At the r2SCAN level, W incorporated on the Sc sublattice in ScAl₃ (Pm-3m) shows a Bader charge of W of -2.49 e, a magnetic moment of W of 0.0 μB, a relaxation volume of -11.2 Å³ and a shortest W-Al distance of 2.83 Å.

According to r2SCAN on r2SCAN+rVV10 geometries, a surface W atom (bonded to H and 10 W; level with the adsorbate-free surface's top heavy atom; one of 4 alike) beside reacted H2S (split into S (on W) and 2 × H (on W)) on clean (110) surface of tungsten (adsorbate coverage of 0.88 per nm²) (remark: other products may be lower) has a Bader charge of W (ground state) of 0.13 e, a Bader charge of W (with the core hole, counting its charge) of -0.45 e and a range of the initial-state W 4f7/2 shifts over the like atoms (highest less lowest) of 0.05 eV.

According to r2SCAN, a complex of a W vacancy and a H interstitial defect in 2H-WSe₂ (2H polytype, at the measured lattice, charge -1, atom: W with 1 H at 1.86 Å and 6 Se at 2.53 to 2.55 Å, 1.9 Å from the defect) (remark: the ground state's spin is unsure) has a Bader charge of W (ground state) of 1.20 e and a change in the Bader charge of W (from the perfect crystal) of 0.12 e.

At the r2SCAN level, a W atom (bonded to 10 W at 2.58 to 3.17 Å and 1 Hf at 2.92 Å; in the electrode's outer plane) in a stack of monoclinic HfO2(010) between W(110) electrodes (remark: one small model of the interface) shows a Bader charge of W (ground state) of -0.33 e.

At the r2SCAN level, an additional tungsten atom in the amorphous Ru₅₀Zr₅₀ matrix (inserted into the largest voids, then relaxed, average over sites) (remark: a learned potential made the glass) shows a Bader charge of W (at the easiest hop's saddle) of -0.26 e, a Bader volume of W (at the easiest hop's saddle) of 20.4 Å³, a magnetic moment of W (at the easiest hop's saddle) of 0.0 μB and a distance from W to its nearest atom (at the easiest hop's saddle) of 2.38 Å.

At the r2SCAN on r2SCAN+rVV10 geometries level, a W atom (bonded to 5 Cl, and to O of the surface) of intact adsorbed WCl5 on (2×2)-O_fcc/Ir(111) at θ_O = 0.25 (adsorbate coverage of 0.98 per nm²) (remark: a bond of the surface opens) shows a Bader charge of W (ground state) of 2.45 e, a Bader charge of W (with the core hole, counting its charge) of 2.02 e and an adsorbate's gain of Bader electrons with the core hole (which overstates the charge transfer) of 1.19.

At the r2SCAN level, amorphous Ni₅₀Ta₅₀ with one Ni atom replaced by W (average over sites) (remark: a learned potential made the glass) shows a Bader charge of W of -0.39 e, a Bader volume of W of 17.5 Å³, a magnetic moment of W of 0.0 μB and a distance from W to its nearest atom of 2.42 Å.

At the r2SCAN on r2SCAN+rVV10 geometries level, a W atom (bonded to 6 F, and to O of the surface) of intact adsorbed WF6 on bare a-InGaZnO₄ surface (adsorbate coverage of 0.86 per nm²) (remark: one small patch, and a learned potential made the glass; partly dissociated, with a bond stretched by over 18%; a bond of the surface opens) shows a Bader charge of W (ground state) of 3.31 e.

According to r2SCAN, Mo-site W at a (110) planar stacking fault (SF) in MoSi₂ (I4/mmm) (R = 1/4[1-11]) has a Bader charge of W (on the site nearest the fault plane) of 0.05 e, a distance from W to its nearest atom (on the site nearest the fault plane) of 2.58 Å, a Bader charge of W (far from the fault) of 0.07 e, a distance from W to its nearest atom (far from the fault) of 2.607 Å and a relaxation volume (far from the fault) of 0.1 Å³.

According to r2SCAN, a W atom (bonded to 1 O at 2.27 Å, 8 W at 2.60 to 3.40 Å and 1 Al at 2.73 Å; in the electrode's outer plane) in a stack of amorphous Al2O3 between W(110) electrodes with 6.2 more O per nm² (remark: one small model of the interface; the stack has a lower, rebuilt form) has a Bader charge of W (ground state) of -0.04 e.

At the r2SCAN level, Ti incorporated on the W sublattice in 2H-WS₂ (2H polytype, at the measured lattice, charge -2, atom: W with 6 S at 2.40 Å, 3.2 Å from the defect) shows a Bader charge of W (ground state) of 1.32 e and a change in the Bader charge of W (from the perfect crystal) of -0.04 e.

According to r2SCAN+rVV10, one W atom on free-standing monolayer 1H-WSe2 with two neighbouring empty Se columns (where it lands) has a Bader charge of W of 0.27 e, a Hirshfeld moment of W of 0.00 μB, a net spin moment of 0 μB, a shortest W-W distance of 2.46 Å and a shortest W-Se distance of 2.71 Å.

At the r2SCAN on r2SCAN+rVV10 geometries level, a W atom (in F4HW; bonded to H and 4 F, and to 2 O of the surface) of the adsorbed product of the step O-WF5* + Si2H6 → O-WHF4* + SiH2(SiH3)F (earlier: WF6 binds at O-H and loses F as HF) on (101) face of alpha-cristobalite SiO₂ carrying 4.9 hydroxyls per square nanometre as single silanols (adsorbate coverage of 0.61 per nm²) (remark: the product may have lower forms; less sure, as electrons probably drifted into a level that the hole pulls down) shows a Bader charge of W (with the core hole, counting its charge) of 2.85 e and an adsorbate's gain of Bader electrons with the core hole (which overstates the charge transfer) of 0.44.

At the r2SCAN level, interstitial W in TaSi2 (P6222) shows a Bader charge of W of -1.38 e, a magnetic moment of W of 0.0 μB, a relaxation volume of 27.1 Å³, a shortest W-Si distance of 2.26 Å and a shortest W-Ta distance of 2.62 Å.

According to r2SCAN+rVV10, one W atom on free-standing pristine graphene, at 2% biaxial tension (where it lands) has a Bader charge of W of 0.40 e, a Hirshfeld moment of W of 4.98 μB, a net spin moment of 6 μB and a shortest W-C distance of 2.38 Å.

According to r2SCAN, an extra W atom in amorphous TiSi (relaxed from the largest voids, mean over sites) (remark: a learned potential made the glass) has a Bader charge of W (at the easiest hop's saddle) of -0.47 e, a Bader volume of W (at the easiest hop's saddle) of 19.5 Å³, a magnetic moment of W (at the easiest hop's saddle) of 0.0 μB and a distance from W to its nearest atom (at the easiest hop's saddle) of 2.45 Å.